Simulation summary

According to DFT-r2SCAN, an Y–Zn defect pair (Y(Al)–Zn(Al)) in corundum (aluminum oxide) (in its lowest form at each charge) (remark: not checked against measurements) has a lowest eigenvalue of the elastic dipole tensor in charge state -1, with the Fermi level at the VBM (positive for lattice expansion) of 19.6 eV, a middle eigenvalue of the elastic dipole tensor, charge state -1, E_F at the valence band maximum (positive for lattice expansion) of 34.7 eV and a maximum eigenvalue of the elastic dipole tensor P_ij for q = -1 and E_F = E_VBM (positive = expansive) of 39.2 eV.
According to binary-encounter-Bethe (BEB) theory on G0W0 levels//ωB97X-D3(BJ), gaseous InMe2Et (name: ethyldimethylindium) (remark: not checked against measurements) has a total electron impact ionisation cross-section at 10 eV of 0.327 Å², a total electron impact ionisation cross-section at 12 eV of 1.00 Å², a total electron impact ionisation cross-section at 15 eV of 2.91 Å², a total electron impact ionisation cross-section at 20 eV of 6.93 Å², a total electron impact ionisation cross-section at 30 eV of 12.5 Å² and a total electron impact ionisation cross-section at 50 eV of 16.9 Å².
At the optB86b-vdW on r2SCAN geometries level, Os dissolved in Ni2Si (dinickel silicide) in #62 (rich limits set by the pure elements or spontaneous vacancies, ignoring other compounds) (remark: the same calculation in r2SCAN missed its lab check) shows an activation energy for Ni-vacancy-mediated diffusion at equilibrium under Ni-rich conditions, referenced to the most stable site of 2.67 eV and an equilibrium activation energy Q for diffusion via Ni vacancies in the Si-rich limit, measured from its lowest-energy site of 1.86 eV.
At the HSE06-D3(BJ)//r2SCAN+rVV10 level, the reaction O-BCl2* + H2O → O-BCl(OH)* + HCl (co-reactant's ligand exchange; following O-H* + BCl3 → O-BCl2* + HCl; the grafted B is bonded to two O of the surface) on hydroxylated m-HfO2(-111) (2.3 terminal OH nm⁻², 2.3 bridging OH nm⁻²) (1.31 nm² cell) (remark: the reference surface relaxed to a lower form) shows a theoretical gap between the highest occupied and lowest unoccupied levels of the unreacted thin slab (surface states included) of 5.95 eV, a highest occupied level of the slab relative to the vacuum level before the reaction of -8.05 eV and a vacuum-aligned lowest empty level of the slab before the surface reaction of -2.10 eV.
According to LAK ΔSCF on r2SCAN geometries, a Zn atom (neighbours O at 1.96, 1.96 and 1.97 Å; H at 1.62 Å; nearest metal Ga at 2.91 Å; 1.62 Å from the defect) at an O vacancy holding two H (charge 0; as two H on metals; the missing O was bonded to 1 In and 2 Zn; nearest metals Zn at 2.0 Å, In at 2.0 Å, Zn at 2.3 Å, In at 3.2 Å and Ga at 3.5 Å) in amorphous InGaZnO_x (In/Ga/Zn molar ratio 3/1/2) (remark: not checked against measurements; a learned potential made the glass) has a Zn 2p core-level binding energy shift relative to the Zn average in the defect-free film of -0.04 eV.
According to optB88-vdW//rev-vdW-DF2, the elementary step H2O* → OH* + H* on CH2CHCH2-covered Mo(321) with 2.7 preadsorbed CH2CHCH2 per nm² (1.11 nm² cell) (remark: the same calculation in rev-vdW-DF2 missed its lab check on clean surfaces' barriers; the layer rearranges into a higher form than its reference, and a lower one may exist) has a barrier height from the adsorbed reactant to the transition state of 0.27 eV.
At the LAK on r2SCAN geometries level, a Ga atom (bonded to 5 O; to 6 O without the defect; 3.99 Å from the defect) at an O vacancy holding one H (charge -1; as H on metal; the missing O was bonded to 4 In; nearest metals In at 2.0 Å, In at 2.1 Å, In at 2.3 Å, In at 2.4 Å and In at 3.8 Å) in indium gallium oxide (amorphous, 1 In per 1 Ga) (remark: such values missed their lab check; a learned potential made the glass; it may ionize in a larger cell; metals trap two of the electrons, and in HSE06 such forms are almost never as stable as charge +1) shows a ⁷¹Ga quadrupolar coupling constant C_Q of 29.4 MHz.
According to DD-r2SCAN, Zn on Ga's site in beta-Ga2O3 in C2/m (on the Ga site with 4 O neighbours at a mean 1.84 Å, net spin 1 μB at charge 0 and 0 μB at charge -1, in a metastable form at charge -1) (remark: such values missed their lab check) has a vertical transition energy for radiative electron capture, initial charge state 0 of 2.28 eV and a vertical photoionisation energy for electron release from charge state -1 of 4.95 eV.